## rhombohedral AgTaO3 (silver tantalum oxide) (R-3c, #167), +0.75% uniaxial strain along [0001]
GGA-PBEsol results
lattice parameter a: 5.463 Å
c: 13.92 Å
D_calc: 9.324 g cm⁻³
mean nearest-neighbour (NN) spacing: 2.066 Å
shortest bond length from Ta to its first coordination sphere: 1.994 Å
longest Ta bond length in the first coordination shell: 1.994 Å
measured: unstrained AgTaO3 (perovskite type): density = 9.244 g/cm³ (X-ray cell volume)

## A15 Nb3Sb, +2% biaxial strain in the (111) plane
r²SCAN results
lattice parameter a: 5.319 Å
D_calc: 8.845 g cm⁻³
mean nearest-neighbour (NN) spacing: 2.734 Å
shortest bond length from Nb to its first coordination sphere: 2.660 Å
longest Nb bond length in the first coordination shell: 3.335 Å
(111) out-of-plane strain: -1.854 %
measured: unstrained Nb3Sb (A15, Pm-3n): a = 5.262 Å; unstrained Nb3Sb (β-W, Pm-3n): density = 9.126 g/cm³

## tetragonal Sr2HfTiO6 (strontium hafnium titanium oxide) (P4/mmm, #123), at 10 GPa
GGA-PBE results
lattice parameter a: 3.991 Å
c: 7.912 Å
D_calc: 6.557 g cm⁻³
mean nearest-neighbour (NN) spacing: 2.116 Å
shortest bond length from Hf to its first coordination sphere: 1.995 Å
longest Hf bond length in the first coordination shell: 2.058 Å

## rhombohedral Co2Mn3SbO8 (R-3m, #166)
PBE+U results
lattice parameter a: 6.128 Å
c: 15.57 Å

## orthorhombic NbMo3S8 (niobium molybdenum sulfide) (Imm2, #44), +2.4% biaxial strain in the (010) plane
PBE+D3(BJ) results
lattice parameter a: 3.268 Å
lattice constant b: 23.70 Å
c: 5.664 Å
D_calc: 4.825 g cm⁻³
mean nearest-neighbour (NN) spacing: 2.425 Å
shortest bond length from Nb to its first coordination sphere: 2.451 Å

## Ta2Nb2CN3 (P4/mmm), at 8 GPa
GGA-PBE results
lattice parameter a: 4.401 Å
c: 4.396 Å
D_calc: 11.73 g cm⁻³
mean nearest-neighbour (NN) spacing: 2.198 Å

## monoclinic Mn3Ga intermetallic (Pm, #6), -0.75% biaxial strain in the (001) plane
GGA-PBEsol results
lattice parameter a: 4.914 Å
lattice constant b: 4.153 Å
c: 5.162 Å
D_calc: 8.405 g cm⁻³
mean nearest-neighbour (NN) spacing: 2.426 Å
shortest bond length from Mn to its first coordination sphere: 2.395 Å
measured: unstrained Mn3Ga (tetragonal, I4/mmm): density = 7184 kg/m³ (300 K, from X-ray cell)

## monoclinic Pt4Se7Te (Cm, #8), -2.4% biaxial strain in the (001) plane
r²SCAN+D3(BJ) results
lattice parameter a: 10.14 Å
lattice constant b: 7.366 Å
c: 8.439 Å
D_calc: 9.793 g cm⁻³
mean nearest-neighbour (NN) spacing: 2.515 Å
shortest bond length from Pt to its first coordination sphere: 2.495 Å

## rhombohedral Ge2Si3C3Sn2 (R3m, #160), +2.4% biaxial strain in the (0001) plane
GGA-PBE results
lattice parameter a: 3.714 Å
c: 44.89 Å
D_calc: 4.672 g cm⁻³
mean nearest-neighbour (NN) spacing: 2.124 Å
shortest bond length from Ge to its first coordination sphere: 2.344 Å
longest Ge bond length in the first coordination shell: 2.399 Å

## SnGeSe2 (Pmn21), -0.75% biaxial strain in the (010) plane
rev-vdW-DF2 results
lattice parameter a: 4.003 Å
lattice constant b: 11.32 Å
c: 4.419 Å
D_calc: 5.794 g cm⁻³
mean nearest-neighbour (NN) spacing: 2.690 Å
shortest bond length from Sn to its first coordination sphere: 2.793 Å

## Ge3SiO8 (P2/m), +0.8% biaxial strain in the (010) plane
GGA-PBEsol results
lattice parameter a: 4.409 Å
lattice constant b: 2.831 Å
c: 8.841 Å
D_calc: 5.628 g cm⁻³
mean nearest-neighbour (NN) spacing: 1.849 Å
shortest bond length from O to its first coordination sphere: 1.819 Å

## Ba3ZrTi2O9 (P4/mmm)
GGA-PBEsol results
lattice parameter a: 4.070 Å
c: 12.11 Å
D_calc: 6.149 g cm⁻³
mean nearest-neighbour (NN) spacing: 2.164 Å